DFT results

| Compound | Symmetry | System | Theory | Remark | Result |
|---|---|---|---|---|---|
| CaY4Rh5 | P4/mmm | - | SevenNet-0 (machine-learned potential) | - | min. optical phonon freq. at Γ (imag. as negative) 35.93 cm⁻¹ |
| Cr₂As | P4/nmm, #129 | (001) surface plane, 6.2 Å film | PBEsol | doubtful | DOS near EF (about ±0.2 eV) 0.827 states/eV per atom; spin polarization ratio near the Fermi energy 48.63 %; highest spin moment of any atom 1.670 μB |
| TaNb₅As₂P₄ | P1, #1 | neutral antisite As on the Nb sublattice (site 5 of 5), 48-atom cell, from the pure elements | r²SCAN | - | E_form 4.48 eV |
| Fe₂Co | P-3m1, #164 | - | PBEsol | - | DOS near EF (about ±0.2 eV) 0.439 states/eV per atom; spin polarization ratio near the Fermi energy -11.41 %; highest spin moment of any atom 2.699 μB |
| Ni8Sn2Sb | Immm | - | r²SCAN | - | cell parameter a 3.681 Å; length of lattice vector b 7.289 Å; c lattice constant 10.97 Å; density 9.347 g cm⁻³; average nearest-neighbour interatomic distance 2.523 Å; min. internuclear distance 2.520 Å |
| Fe₃O₄ | Amm2, #38 | B-on-O substitution (site 2 of 3), 1 in 24 | HSE06 | - | DOS near EF (about ±0.4 eV) 0.046 states/eV per atom; spin polarization ratio near the Fermi energy 62.08 %; M_tot per cell 1 μB; highest spin moment of any atom 4.103 μB |
| FeNi₄Zn₃ | P4/mmm, #123 | Pt-on-Ni substitution (next to 4 Ni and 8 Zn), 12.5% Pt | GAM | - | DOS near EF (about ±0.4 eV) 0.525 states/eV per atom; spin polarization ratio near the Fermi energy -36.55 %; M_tot per cell 7.473 μB; highest spin moment of any atom 2.957 μB |
| Ba₂SnTiO₆ | Fm-3m, #225 | neutral antisite Sn on the Ti sublattice, 40-atom cell | AM05 | - | theoretical largest energy gap near the Fermi level 2.485 eV; theoretical energy gap between occupied and unoccupied states 2.485 eV |
| Ba₃NiSb₂O₉ | P-3m1, #164 | - | PBEsol | - | DOS near EF (about ±0.4 eV) 0.271 states/eV per atom; spin polarization ratio near the Fermi energy -69.00 %; highest spin moment of any atom 1.572 μB |
| ScAsTe | Pnma, #62 | (010) surface plane, 9.7 Å film | r²SCAN | - | work function 4.67 eV |
| LaCu2GaSn | P4/nmm | (100) surface, 10.9 Å film | HISS | - | DOS near EF (about ±0.2 eV) 0.470 states/eV per atom |
| Nb₃Au₂ | I4/mmm, #139 | - | optB88-vdW | - | DOS near EF (about ±0.4 eV) 0.672 states/eV per atom |